Computed values

With r²SCAN, we obtain for AgZn4 (Immm) a Bader volume averaged over Ag sites of 17.7 Å3 and a Bader volume averaged over Zn sites of 14.1 Å3.